DFT results

| crystal | case | functional | remark | kt² [%] |
|---|---|---|---|---|
| wurtzite GaN with Li on 12.5% of the cation sites and P on 12.5% of the cation sites | stress-free, one quasi-random Ga36Li6P6N48 cell | HSE06 hybrid DFT | not checked against measurements | 0.2 |
| Y-substituted wurtzite AlN (16.7% of all cation sites) with neighboring c-plane cation layers filled one by one | stress-free, Al40Y8N48 cell | r2SCAN+rVV10 | this method missed its lab check | 5.9 |
| wz-AlN:Zn,Zr with 8.33% Zn and 8.33% Zr as percentages of all cation sites | stress-free, one quasi-random Al40Zn4Zr4N48 cell | HSE06 hybrid DFT | the same calculation in r2SCAN+rVV10 missed its lab check | 8.7 |
| wurtzite GaN with Sc on 16.7% of the cation sites | stress-free, one quasi-random Ga40Sc8N48 cell | HSE06 hybrid DFT | not checked against measurements | 4.2 |
| w-Al$_{0.75}$Sc$_{0.25}$N:(Be,O) with Be substituting 2.08% of cations and O substituting 2.08% of anions | stress-free, one quasi-random Al35Sc12BeN47O cell | r2SCAN meta-GGA | the same calculation in r2SCAN+rVV10 missed its lab check | 15.5 |
| wurtzite GaN with 8.33% of the anions replaced by As | stress-free, Ga48N44As4 cell | DFT-LDA | not checked against measurements | 1.5 |
| wz-AlN:Mg,Zr with 8.33% Mg and 8.33% Zr as percentages of all cation sites | stress-free, one quasi-random Al40Mg4Zr4N48 cell | HSE06 hybrid DFT | the same calculation in r2SCAN+rVV10 missed its lab check | 11.2 |
| wurtzite Al$_{0.75}$Sc$_{0.25}$N with Be on 6.25% of the cation sites and compensating vacancies on 2.08% of the N sites | stress-free, one quasi-random Al33Sc12Be3N47 cell | HSE06 hybrid DFT | the same calculation in r2SCAN+rVV10 missed its lab check | 15.2 |
| wurtzite ZnO with Be on 25% of the cation sites | stress-free, one quasi-random Zn36Be12O48 cell | DFT-LDA | not checked against measurements; functionals disagree widely | 5.5 |
| wz-BeO with a cation-site Zn concentration of 41.7% | stress-free, one quasi-random Be28Zn20O48 cell | DFT-LDA | not checked against measurements | 2.9 |
| wz-AlN with a cation-site Y concentration of 33.3% | (0001) film at -3% biaxial strain, one quasi-random Al32Y16N48 cell | DFT-LDA | the same calculation in r2SCAN+rVV10 missed its lab check | 6.6 |
| wz-GaN with a cation-site Sc concentration of 8.33% | (0001) film at -2% biaxial strain, one quasi-random Ga44Sc4N48 cell | DFT-LDA | not checked against measurements | 1.2 |
| wz-AlN with a cation-site Sc concentration of 50% | (0001) film at 0% biaxial strain, one quasi-random Al24Sc24N48 cell | r2SCAN+rVV10 | this method missed its lab check | 43.9 |
| hexagonal wurtzite AlN containing lanthanum on 8.33% of cation sites, arranged as whole columns along [0001] | stress-free, Al44La4N48 cell | r2SCAN+rVV10 | this method missed its lab check | 2.9 |
| wurtzite ZnO with Be on 25% of the cation sites | (0001) film at -3% biaxial strain, one quasi-random Zn36Be12O48 cell | DFT-LDA | not checked against measurements; functionals disagree widely | 1.7 |
| wurtzite GaN with Li on 12.5% of the cation sites and Zr on 25% of the cation sites | stress-free, one quasi-random Ga30Zr12Li6N48 cell | DFT-LDA | not checked against measurements | 20.3 |
| wz-AlN with a cation-site B concentration of 8.33% | (0001) film at -2% biaxial strain, one quasi-random Al44B4N48 cell | DFT (PBEsol) | the same calculation in r2SCAN+rVV10 missed its lab check | 3.1 |
| wurtzite AlN with Lu on 41.7% of the cation sites | stress-free, one quasi-random Al28Lu20N48 cell | HSE06 hybrid DFT | the same calculation in r2SCAN+rVV10 missed its lab check | 19.7 |
| wz-AlN:Be,Si with 25% Be and 25% Si as percentages of all cation sites | stress-free, one quasi-random Al24Be12Si12N48 cell | HSE06 hybrid DFT | the same calculation in r2SCAN+rVV10 missed its lab check | 3.4 |
| wurtzite GaN with In on 33.3% of the cation sites | (0001) film at +3% biaxial strain, one quasi-random Ga32In16N48 cell | DFT (PBEsol) | not checked against measurements | 5.5 |
| wurtzite Al0.67Sc0.33N with Y on 8.33% of the cation sites | (0001) film at -1% biaxial strain, one quasi-random Al28Sc16Y4N48 cell | DFT-LDA | the same calculation in r2SCAN+rVV10 missed its lab check | 21.2 |
| wz-Al$_{0.75}$Sc$_{0.25}$N with a cation-site Ga concentration of 8.33% | (0001) film at +3% biaxial strain, one quasi-random Al32Sc12Ga4N48 cell | DFT-LDA | the same calculation in r2SCAN+rVV10 missed its lab check | 34.9 |
| wz-AlN:In,La with 12.5% In and 12.5% La as percentages of all cation sites | stress-free, one quasi-random Al36In6La6N48 cell | DFT (PBEsol) | the same calculation in r2SCAN+rVV10 missed its lab check | 7.1 |
| wurtzite ZnO with Mg on 75% of the cation sites | stress-free, one quasi-random Mg36Zn12O48 cell | HSE06 hybrid DFT | not checked against measurements | 20.0 |